Simulation summary

* AgBa2 [P31m], Pd incorporated on the Ag sublattice (PdAg) (site 1 of 2), 1 out of 9: hybrid DFT (HSE06) ΔE_sub -0.98 eV
* Ge3Si2 [C2/c], Ga substituting for Ge (site 1 of 3), 1 in 18: DFT (PBEsol) ΔE_sub 0.38 eV
* Nb5Ta7 [Cmmm], Zr incorporated on the Nb sublattice (ZrNb) (site 3 of 3), 1 out of 10: PET-MAD-S 1.6 (machine-learned potential) ΔE_sub 0.29 eV
* Ti2CaO4 [Cmcm], Ag incorporated on the Ca sublattice (AgCa), 1 out of 6: hybrid DFT (HSE06) ΔE_sub 4.49 eV
* D019 Co3W, Ir incorporated on the W sublattice (IrW), 1 out of 6: TM (remark: doubtful: it includes the strain energy of another functional's geometry) ΔE_sub 0.91 eV
* AlSb [F-43m], Li substituting for Al, 1 in 27: DFT (r2SCAN) (remark: doubtful) ΔE_sub 1.14 eV
* Zn3Cu4 [I4/mmm], Mg incorporated on the Zn sublattice (MgZn) (next to 6 Cu and 8 Zn), 1 out of 15: SG4 (remark: doubtful: it includes the strain energy of another functional's geometry) ΔE_sub 0.06 eV
* Y4GaAsS2 [P2/m], Cl substituting for S (site 2 of 2), 1 in 8: DFT-LDA (remark: doubtful: it includes the strain energy of another functional's geometry) ΔE_sub 1.09 eV